Calculated properties

4H-SiC (space group P6_3mc, No. 186), point defect Ni_i, spin magnetic moments of 1 and 0 μB in charge states +1 and 0, respectively
functional: DD-r²SCAN
remark: such values missed their lab check
relaxation energy (charge +1, from the geometry of charge 0): 0.38 eV
Huang Rhys factor (charge +1, from the geometry of charge 0): 8.4
effective phonon energy (charge +1, along the +1/0 configuration coordinate): 39 meV
relaxation energy (charge 0, from the geometry of charge +1): 0.45 eV
Huang Rhys factor (charge 0, from the geometry of charge +1): 8.9
effective phonon energy (charge 0, along the +1/0 configuration coordinate): 44 meV

baddeleyite-type HfO2, point defect S_O, 3-coordinate O site, mean O–Hf bond length 2.08 Å, spin-only moments 1 μB (charge +1) and 0 μB (charge 0)
functional: HISS
remark: it has rearranged away from the named sites; one charge is never the lowest (negative U); such values missed their lab check
relaxation energy (charge +1, from the geometry of charge 0): 1.14 eV
Huang Rhys factor (charge +1, from the geometry of charge 0): 31
effective phonon energy (charge +1, along the +1/0 configuration coordinate): 31 meV
relaxation energy (charge 0, from the geometry of charge +1): 1.58 eV
Huang Rhys factor (charge 0, from the geometry of charge +1): 40
effective phonon energy (charge 0, along the +1/0 configuration coordinate): 36 meV

Si, point defect Fe_Si, spin magnetic moments of 3 and 4 μB in charge states +1 and 0, respectively
functional: DFT (r2SCAN)
remark: the spin is unsure; such values missed their lab check
relaxation energy (charge +1, from the geometry of charge 0): 0.03 eV
Huang Rhys factor (charge +1, from the geometry of charge 0): 2.0
effective phonon energy (charge +1, along the +1/0 configuration coordinate): 16 meV
relaxation energy (charge 0, from the geometry of charge +1): 0.04 eV
Huang Rhys factor (charge 0, from the geometry of charge +1): 2.1
effective phonon energy (charge 0, along the +1/0 configuration coordinate): 19 meV

low quartz (SiO2), point defect Re_Si, spin magnetic moments of 2 and 1 μB in charge states +1 and 0, respectively
functional: HISS
remark: such values missed their lab check
relaxation energy (charge +1, from the geometry of charge 0): 1.40 eV
Huang Rhys factor (charge +1, from the geometry of charge 0): 52
effective phonon energy (charge +1, along the +1/0 configuration coordinate): 22 meV
relaxation energy (charge 0, from the geometry of charge +1): 1.55 eV
Huang Rhys factor (charge 0, from the geometry of charge +1): 45
effective phonon energy (charge 0, along the +1/0 configuration coordinate): 29 meV

Ga1 N1, v_N–H_i, spin magnetic moments of 1 and 0 μB in charge states +1 and 0, respectively
functional: HISS
remark: one charge is never the lowest (negative U); such values missed their lab check
relaxation energy (charge +1, from the geometry of charge 0): 1.18 eV
Huang Rhys factor (charge +1, from the geometry of charge 0): 40
effective phonon energy (charge +1, along the +1/0 configuration coordinate): 27 meV
relaxation energy (charge 0, from the geometry of charge +1): 1.20 eV
Huang Rhys factor (charge 0, from the geometry of charge +1): 36
effective phonon energy (charge 0, along the +1/0 configuration coordinate): 30 meV

monoclinic Ga1 In1 O4 Zn1 (space group P2/m, No. 10), v_Ga–H_i, ordered cation arrangement, net magnetization 0 μB (q = 0), 1 μB (q = -1), local-minimum rather than ground-state structure for q = 0
functional: DFT (r2SCAN)
remark: one charge is never the lowest (negative U); a lower electronic state was found; such values missed their lab check
relaxation energy (charge 0, from the geometry of charge -1): 0.30 eV
Huang Rhys factor (charge 0, from the geometry of charge -1): 5.5
effective phonon energy (charge 0, along the 0/-1 configuration coordinate): 23 meV
relaxation energy (charge -1, from the geometry of charge 0): 0.33 eV
Huang Rhys factor (charge -1, from the geometry of charge 0): 6.1
effective phonon energy (charge -1, along the 0/-1 configuration coordinate): 27 meV

beta-Si3N4 (space group P63/m), As on N's site, on the N site with 3 Si neighbours at a mean 1.74 Å, net spin 1 μB at charge -3 and 0 μB at charge -4
functional: DD-r²SCAN
remark: it has rearranged away from the named sites; one charge is never the lowest (negative U); an unsure charge correction; such values missed their lab check
relaxation energy (charge -3, from the geometry of charge -4): 1.03 eV
Huang Rhys factor (charge -3, from the geometry of charge -4): 38
effective phonon energy (charge -3, along the -3/-4 configuration coordinate): 23 meV
relaxation energy (charge -4, from the geometry of charge -3): 1.05 eV
Huang Rhys factor (charge -4, from the geometry of charge -3): 34
effective phonon energy (charge -4, along the -3/-4 configuration coordinate): 26 meV